{"formula": "Cs2SnTe4", "sg": "Pnma", "case": "(210) face", "xc": "r²SCAN+rVV10", "surface energy σ [J/m^2]": 0.32}
{"formula": "ZrTi2", "sg": "P6/mmm", "case": "(11-22) face", "xc": "r²SCAN", "vacuum work function [eV]": 3.71}
{"formula": "BC2N", "sg": "R3m", "xc": "TASK", "theoretical min. direct gap minus E_g (TASK mGGA) [eV]": 2.20}
{"formula": "TbInF4", "sg": "Pmc21", "xc": "r²SCAN", "density [g/cc]": 5.99}